Simulation summary

* Bi, freestanding sheet: r2SCAN (remark: doubtful: the k-points may have missed a band edge, or a crossing of bands) EA 3.42 eV
* rhombohedral Ni2 S1 Se1 in #166: MACE-MPA-0 (machine-learned potential) incompressibility 112 GPa
* Ti4CN3 in C2/m: PBEsol a 9.920 Å, b lattice parameter 2.987 Å, c-axis length 5.174 Å, mass density 5.400 g/cm3, average distance from each atom to its closest neighbor 2.105 Å, cell angle beta (conventional cell) 100.0 °
* trigonal Cd5 S6 Zn1 in #156, -0.5% biaxial strain in the (0001) plane: PBEsol (remark: doubtful) static dielectric constant 9.5